When La₂Ir₂Ni [Immm, #71] is calculated with DFT (PBEsol) (remark: without LO-TO splitting), the highest optical phonon frequency at Γ is 241 cm⁻¹. We ran PET-OMat-S (machine-learned potential) on Ba2PtSi [Amm2] (remark: without LO-TO splitting) and found that its highest optical phonon frequency at Γ is 311 cm⁻¹. When Sr₂Ag₂In [C2/c, #15] is calculated with PET-MAD-S 1.6 (machine-learned potential) (remark: without LO-TO splitting), the highest optical phonon frequency at Γ is 130 cm⁻¹. When ordered BaZnSi₀.₅Sn₀.₅ [P6̄m2, #187] is calculated with PET-OMAD-S (machine-learned potential) (remark: without LO-TO splitting), the highest optical phonon frequency at Γ is 224 cm⁻¹. When AuSn₂Sb [R3m, #160] is calculated with MACE-MPA-0 (machine-learned potential) (remark: without LO-TO splitting), the highest optical phonon frequency at Γ is 113 cm⁻¹. When ZrAg₅ [C2/m, #12] is calculated with DFT (PBEsol) (remark: without LO-TO splitting), the highest optical phonon frequency at Γ is 190 cm⁻¹. We ran r2SCAN meta-GGA on Mg₂LaSnGe [I4mm, #107] (remark: without LO-TO splitting) and found that its highest optical phonon frequency at Γ is 274 cm⁻¹. We ran DFT (PBEsol) on Ir₂Cu₃Al₃ [P3m1, #156] (remark: without LO-TO splitting) and found that its highest optical phonon frequency at Γ is 400 cm⁻¹. We ran SevenNet-l3i5 (machine-learned potential) on ZrNiSi [P6₃mc, #186] (remark: doubtful: it relaxed to a cell whose proportions differ from the given one's by over 8%; without LO-TO splitting) and found that its highest optical phonon frequency at Γ is 390 cm⁻¹. We ran PET-OMat-S (machine-learned potential) on SnSi6C [Cm] (remark: without LO-TO splitting) and found that its highest optical phonon frequency at Γ is 721 cm⁻¹. When WIr₃Co₂ [C2/m, #12] is calculated with SevenNet-l3i5 (machine-learned potential) (remark: without LO-TO splitting), the highest optical phonon frequency at Γ is 227 cm⁻¹. When FeCo3Ga2 [P4/mmm] is calculated with PET-OMat-S (machine-learned potential) (remark: without LO-TO splitting), the highest optical phonon frequency at Γ is 279 cm⁻¹. When MgPt2Ni [I4/mmm] is calculated with SevenNet-l3i5 (machine-learned potential) (remark: without LO-TO splitting), the highest optical phonon frequency at Γ is 296 cm⁻¹. When ordered AlP₀.₇₅As₀.₂₅ [P3m1, #156] is calculated with DFT (PBEsol) (remark: without LO-TO splitting), the highest optical phonon frequency at Γ is 451 cm⁻¹. When Ca4Mg [P-421c] is calculated with SevenNet-l3i5 (machine-learned potential) (remark: without LO-TO splitting), the highest optical phonon frequency at Γ is 209 cm⁻¹. We ran PET-OMAD-S (machine-learned potential) on Pb₃Sn₂S₂Te₃ [Cm, #8] (remark: without LO-TO splitting) and found that its highest optical phonon frequency at Γ is 212 cm⁻¹. When SrSn₅ [Immm, #71] is calculated with PET-MAD-S 1.6 (machine-learned potential) (remark: without LO-TO splitting), the highest optical phonon frequency at Γ is 142 cm⁻¹. We ran MACE-MPA-0 (machine-learned potential) on AcHO₂ [P2₁/m, #11] (remark: without LO-TO splitting) and found that its highest optical phonon frequency at Γ is 3722 cm⁻¹. We ran DFT (PBEsol) on ordered Ag₃In₀.₅Al₀.₅ [R3̄, #148] (remark: without LO-TO splitting) and found that its highest optical phonon frequency at Γ is 231 cm⁻¹. When Tl₂HgBr₄ [C2/m, #12] is calculated with AM05 (remark: doubtful: it relaxed to a cell whose proportions differ from the given one's by over 8%; without LO-TO splitting), the highest optical phonon frequency at Γ is 161 cm⁻¹. When HfZrCu6 [R-3] is calculated with MACE-MPA-0 (machine-learned potential) (remark: without LO-TO splitting), the highest optical phonon frequency at Γ is 214 cm⁻¹. When RuNi₄Al₅ [P4/m, #83] is calculated with DFT (PBEsol) (remark: without LO-TO splitting), the highest optical phonon frequency at Γ is 395 cm⁻¹. We ran Stillinger-Weber (force field) on CdHg₂Te₃ [F222, #22] (remark: doubtful: it relaxed to a cell whose proportions differ from the given one's by over 8%; without LO-TO splitting) and found that its highest optical phonon frequency at Γ is 132 cm⁻¹. When Co4ZnGa3 [R-3m] is calculated with r2SCAN meta-GGA (remark: without LO-TO splitting), the highest optical phonon frequency at Γ is 263 cm⁻¹. We ran DFT (PBEsol) on Co₂PdNi₂ [R3̄m, #166] (remark: without LO-TO splitting) and found that its highest optical phonon frequency at Γ is 288 cm⁻¹. When TlPtAsO₆ [P312, #149] is calculated with SevenNet-l3i5 (machine-learned potential) (remark: without LO-TO splitting), the highest optical phonon frequency at Γ is 667 cm⁻¹. When AuCu₃Al₂ [I4₁/amd, #141] is calculated with EAM (force field) (remark: without LO-TO splitting), the highest optical phonon frequency at Γ is 281 cm⁻¹. We ran DFT (PBEsol) on TaMoN [R3m, #160] (remark: without LO-TO splitting) and found that its highest optical phonon frequency at Γ is 630 cm⁻¹. We ran MACE-MPA-0 (machine-learned potential) on ordered NiGa₀.₈Al₀.₂ [P4/mmm, #123] (remark: without LO-TO splitting) and found that its highest optical phonon frequency at Γ is 310 cm⁻¹. When Sc4CSn2 [I4/mmm] is calculated with DFT (PBEsol) (remark: without LO-TO splitting), the highest optical phonon frequency at Γ is 567 cm⁻¹. When Co₃AgCu₃ [R3m, #160] is calculated with EAM (force field) (remark: without LO-TO splitting), the highest optical phonon frequency at Γ is 301 cm⁻¹. When CrAlF₆ [R3̄, #148] is calculated with SevenNet-0 (machine-learned potential) (remark: without LO-TO splitting), the highest optical phonon frequency at Γ is 616 cm⁻¹.